vdW-DF3-opt2 predicts that Ir2RuNb in P4/mmm, tetragonal has a theoretical bandgap of 0.00 eV.